1. adsorbate-free W (110) facet, C atom (bonded to 3 H and C) of intact adsorbed BuOH, adsorbed at an areal density of 0.88/nm²: r2SCAN on r2SCAN+rVV10 geometries (remark: the hole is probably overscreened in this small cell) Bader charge of C with the core hole (hole charge included) -1.11 e, gain in QTAIM electron population of the adsorbate due to the core hole (exaggerates the charge transfer) 0.30
2. gas-phase ion-pair formation e⁻ + AlMe2(NMe3) → AlMe(NMe3)⁺ + CH3⁻ + e⁻: B2GP-PLYP-D3(BJ)//ωB97X-D3(BJ) (remark: not checked against measurements) 0 K thermochemical limit for the reaction 8.20 eV
3. α-cristobalite SiO2(101) with 4.9 single silanols per nm², O atom (in Cl2H2MoNO; bonded to Mo) of the adsorbed product of the step O-MoOCl3* + NH3 → O-MoOCl2(NH2)* + HCl (earlier: MoOCl4 binds at O-H and loses Cl as HCl), coverage 0.61 per nm²: PBEsol ΔSCF on r2SCAN+rVV10 geometries (remark: not checked against measurements; the product may have lower forms) O 1s binding energy minus that of O bonded to Mo in gaseous MoOCl4 -1.06 eV
4. interstitial oxygen in amorphous indium gallium zinc oxide (In:Ga:Zn = 1:3:2): DFT-HSE06 (remark: a learned potential made the glass; not checked against measurements, and a related check on crystals missed) standard deviation of the (0/-2) charge transition level over sites 0.21 eV, RMS deviation of E(0/-2) − EV from its site average 0.21 eV
5. hafnium zirconium oxide HfZrO4 in Pc, #7, F_O-Si_Hf, polar orthorhombic phase, Hf and Zr in alternate (001) planes, charge -1, on the O site with 2 Hf at 2.13 to 2.25 Å and 2 Zr at 2.13 to 2.26 Å, atom: Si with 3 O at 1.73 to 1.80 Å, part of the defect: DFT-r2SCAN ground-state q_Bader(Si) 1.85 e
6. O-deficient site (V_O) with added F close to the a-Al2O3/a-InGaZnO4 interface, at a depth of 2.5 Å in amorphous InGaZnO4 from interface 2: DFT-HSE06 (remark: one site in one model; includes a wider rearrangement of the stack; not checked against measurements) Eb(F) referenced to F interstitial 6.3 Å inside a-InGaZnO4, bound > 0, EF = EC of a-InGaZnO4 0.99 eV
7. CH2-bridged OSG (SiCOH) with CH2 at 25% of the bridging sites (modeled as Si32C16O48H32), one CH4 molecule, bottleneck of a single cell, ring of 8 Si + 3 C + 5 O, center 1.76 Å from nearest unperturbed host atom, min. contact H–H 1.90 Å: r2SCAN+rVV10 (remark: not checked against measurements; the glass is a bond-switching model) overall permeation barrier along the optimal minimum-energy path (MEP) through the glass, referenced to the isolated gas species 0.74 eV, migration barrier from the lowest-energy site to the highest saddle point on the most favorable path through the glass 1.02 eV, zero-point energy correction to the permeation barrier 0.10 eV
8. Cl–As pair (neutral atoms, isolated), screened-to-unscreened ratio of the internuclear potential, for the lowest state found: scalar-relativistic r2SCAN (remark: not checked against measurements) ratio of the interatomic potential to the unscreened nuclear Coulomb repulsion at 1.1 Å 0.00854, ratio of the interatomic potential to the unscreened nuclear Coulomb repulsion at 1.2 Å 0.00591, ratio of the interatomic potential to the unscreened nuclear Coulomb repulsion at 1.3 Å 0.00390, ratio of the interatomic potential to the unscreened nuclear Coulomb repulsion at 1.4 Å 0.00240, ratio of the interatomic potential to the unscreened nuclear Coulomb repulsion at 1.5 Å 0.00132, ratio of the interatomic potential to the unscreened nuclear Coulomb repulsion at 1.6 Å 0.000549